Si–N bond cleavage by HF together with H3O⁺ in the silicon nitride cluster model Si(NH2)(OH)2-NH2 in aqueous solution, associative mechanism, 3 additional explicit waters, preformed etchant complex at 1 mol/L
functional: ωB97M-V/SMD//B3LYP-D4
remark: this method missed its lab check; the change with temperature is unreliable; ωB97M-V's Si-N barriers are far below those from measured etch rates
Gibbs energy barrier at 80 °C (largest rise from the reactants or any minimum reached first): 47.3 kJ/mol
log10 of the Eyring rate per bond in s⁻¹ (80 °C, 1 mol/L of preassociated etchant): 5.9

aqueous cleavage of the Si-H bond of Si(OSiH3)3-H (a cluster model of silicon's native oxide) by water (helped by F⁻), 3 extra explicit H2O, [etchant] = 1 M, associative pathway
functional: ωB97M-V/SMD//B3LYP-D4
remark: this method missed its lab check; the change with temperature is unreliable
Gibbs energy barrier at 80 °C (largest rise from the reactants or any minimum reached first): 104.7 kJ/mol
log10 of the Eyring rate per bond in s⁻¹ (80 °C, 1 mol/L of etchant): -2.6

the aqueous cleavage of the Ge-O bond of GeCl2(OH)-OGeH3 (a cluster model of GeO2) by HF with H3O⁺, 3 further explicit waters, etchant at 1 mol/L, its parts already together, associative path
functional: ωB97M-V/SMD//B3LYP-D4
remark: this method missed its lab check; the change with temperature is unreliable
Gibbs energy barrier at 80 °C (largest rise from the reactants or any minimum reached first): 51.2 kJ/mol
log10 of the Eyring rate per bond in s⁻¹ (80 °C, 1 mol/L of preassociated etchant): 5.3

breaking of the Si-N bond by HF2⁻(aq) in SiN_x modeled as the cluster Si(NH2)3-NHSi(NH2)3, 3 extra explicit H2O, [etchant] = 1 M, associative pathway
functional: ωB97M-V/SMD//B3LYP-D4
remark: this method missed its lab check; the change with temperature is unreliable; probably overstates the barrier, as another protonated group would leave first; ωB97M-V's Si-N barriers are far below those from measured etch rates
Gibbs energy barrier at 80 °C (largest rise from the reactants or any minimum reached first): 56.7 kJ/mol
log10 of the Eyring rate per bond in s⁻¹ (80 °C, 1 mol/L of etchant): 4.5

the aqueous cleavage of the Si-Cl bond of SiCl2(OH)-Cl by water (helped by HF), 3 further explicit waters, etchant at 1 mol/L, associative path
functional: ωB97M-V/SMD//B3LYP-D4
remark: this method missed its lab check; the change with temperature is unreliable
Gibbs energy barrier at 80 °C (largest rise from the reactants or any minimum reached first, even off the path): 58.9 kJ/mol
log10 of the Eyring rate per bond in s⁻¹ (80 °C, 1 mol/L of etchant): 4.2

aqueous cleavage of the Si-O bond of Si(OH)2-O in the ring Si(OH)2O(SiH2O)3 (a cluster model of SiO2) by HF2⁻, 3 extra explicit H2O, [etchant] = 1 M, associative pathway
functional: ωB97M-V/SMD//B3LYP-D4
remark: this method missed its lab check; the change with temperature is unreliable
Gibbs energy barrier at 80 °C (largest rise from the reactants or any minimum reached first): 49.9 kJ/mol
log10 of the Eyring rate per bond in s⁻¹ (80 °C, 1 mol/L of etchant): 5.5

the aqueous oxidation of the Si-Si bond of SiH2-SiH2 in the ring SiH2(SiH2)3 (a cluster model of amorphous silicon) by HO2⁻, 3 further explicit waters, etchant at 1 mol/L, multistep oxidation
functional: ωB97M-V/SMD//B3LYP-D4
remark: this method missed its lab check; the change with temperature is unreliable
Gibbs energy barrier at 80 °C (largest rise from the reactants or any minimum reached first, even off the path): 39.4 kJ/mol
log10 of the Eyring rate per bond in s⁻¹ (80 °C, 1 mol/L of etchant): 7.0

the aqueous cleavage of the Si-O bond of Si(OPO(OH)2)(OSiH3)2-OSiH3 (a cluster model of SiO2) by HF with H3O⁺, 3 further explicit waters, etchant at 1 mol/L, its parts already together, associative path
functional: ωB97M-V/SMD//B3LYP-D4
remark: this method missed its lab check; the change with temperature is unreliable
Gibbs energy barrier at 80 °C (largest rise from the reactants or any minimum reached first): 58.1 kJ/mol
log10 of the Eyring rate per bond in s⁻¹ (80 °C, 1 mol/L of preassociated etchant): 4.3

Si-N bond-breaking reaction in wet etching of silicon nitride (modeled as a Si(NH2)2F-NHSiH3 cluster) by aqueous HF2⁻ with NH4⁺, associative mechanism, 3 additional explicit waters, preformed etchant complex at 1 mol/L
functional: ωB97M-V/SMD//B3LYP-D4
remark: this method missed its lab check; the change with temperature is unreliable; probably overstates the barrier, as another protonated group would leave first; another path, with a much lower barrier, may be taken instead; ωB97M-V's Si-N barriers are far below those from measured etch rates
Gibbs energy barrier at 80 °C (largest rise from the reactants or any minimum reached first): 57.7 kJ/mol
log10 of the Eyring rate per bond in s⁻¹ (80 °C, 1 mol/L of preassociated etchant): 4.3

cleavage of the Si–Si bond in the Si cluster model Si(OH)3-SiH3 by aqueous HF2⁻, 6 extra explicit H2O, [etchant] = 1 M, associative pathway
functional: ωB97M-V/SMD//B3LYP-D4
remark: this method missed its lab check; the change with temperature is unreliable
Gibbs energy barrier at 80 °C (largest rise from the reactants or any minimum reached first): 74.0 kJ/mol
log10 of the Eyring rate per bond in s⁻¹ (80 °C, 1 mol/L of etchant): 1.9

aqueous cleavage of the P-O bond of PO(OH)2-OPO(OH)2 (a cluster model of phosphosilicate glass) by water (helped by H3PO4), with 3 extra water molecules treated explicitly, 1 mol L⁻¹ etchant, direct pathway involving no adduct
functional: ωB97M-V/SMD//B3LYP-D4
remark: this method missed its lab check; the change with temperature is unreliable
Gibbs energy barrier at 80 °C (largest rise from the reactants or any minimum reached first): 113.7 kJ/mol
log10 of the Eyring rate per bond in s⁻¹ (80 °C, 1 mol/L of etchant): -3.9
Gibbs energy barrier at 160 °C (largest rise from the reactants or any minimum reached first): 112.8 kJ/mol
log10 of the Eyring rate per bond in s⁻¹ (160 °C, 1 mol/L of etchant): -0.6

aqueous cleavage of the Si-C bond of Si(OH)3-C≡CH (a cluster model of a low-k film, as made or after a plasma) by HF, 3 extra explicit H2O, [etchant] = 1 M, associative pathway
functional: ωB97M-V/SMD//B3LYP-D4
remark: this method missed its lab check; the change with temperature is unreliable
Gibbs energy barrier at 80 °C (largest rise from the reactants or any minimum reached first): 91.3 kJ/mol
log10 of the Eyring rate per bond in s⁻¹ (80 °C, 1 mol/L of etchant): -0.6

Si–N bond cleavage in the silicon oxynitride cluster model Si(NHSiH3)(OSiH3)(OH)-NHSiH3 by HF together with H3O⁺ in aqueous solution, associative mechanism, 3 additional explicit waters, preformed etchant complex at 1 mol/L
functional: ωB97M-V/SMD//B3LYP-D4
remark: this method missed its lab check; the change with temperature is unreliable; ωB97M-V's Si-N barriers are far below those from measured etch rates
Gibbs energy barrier at 80 °C (largest rise from the reactants or any minimum reached first): 37.5 kJ/mol
log10 of the Eyring rate per bond in s⁻¹ (80 °C, 1 mol/L of preassociated etchant): 7.3

the aqueous cleavage of the Sn-O bond of Sn(OH)3-OIn(OH)2(H2O) (a cluster model of an oxide of In, Ga, Zn or Sn, such as IGZO or ITO) by OH⁻, 3 further explicit waters, etchant at 1 mol/L, hydrolysis
functional: ωB97M-V/SMD//B3LYP-D4
remark: this method missed its lab check; the change with temperature is unreliable; the metal has fewer neighbors than in many solids, so may react far more easily than its film; the metal may hold too few waters; ωB97M-V's barriers on metals are below measured ones; forms with a further bridge, which can be much lower, were left out
Gibbs energy barrier at 80 °C (largest rise from the reactants or any minimum reached first): 40.1 kJ/mol
log10 of the Eyring rate per bond in s⁻¹ (80 °C, 1 mol/L of etchant): 6.9

wet-etch step in which H3PO4 in water breaks the Si-N bond of the SiCN cluster model Si(CH3)3-NHSiH3, with 3 extra water molecules treated explicitly, 1 mol L⁻¹ etchant, direct pathway involving no adduct
functional: ωB97M-V/SMD//B3LYP-D4
remark: this method missed its lab check; the change with temperature is unreliable; ωB97M-V's Si-N barriers are far below those from measured etch rates
Gibbs energy barrier at 80 °C (largest rise from the reactants or any minimum reached first): 57.5 kJ/mol
log10 of the Eyring rate per bond in s⁻¹ (80 °C, 1 mol/L of etchant): 4.4
Gibbs energy barrier at 160 °C (largest rise from the reactants or any minimum reached first): 74.0 kJ/mol
log10 of the Eyring rate per bond in s⁻¹ (160 °C, 1 mol/L of etchant): 4.0

aqueous cleavage of the P-O bond of [P(O)(OH)2-OP(O)2(OH)]⁻ by water, adduct-free direct route in pure H₂O, 3 explicit waters in addition to the reactants
functional: ωB97M-V/SMD//B3LYP-D4
remark: this method missed its lab check; the change with temperature is unreliable
Gibbs energy barrier at 80 °C (largest rise from the reactants or any minimum reached first): 117.9 kJ/mol
log10 of the Eyring rate per bond in s⁻¹ (80 °C, in pure water): -4.6
Gibbs energy barrier at 160 °C (largest rise from the reactants or any minimum reached first): 122.3 kJ/mol
log10 of the Eyring rate per bond in s⁻¹ (160 °C, in pure water): -1.8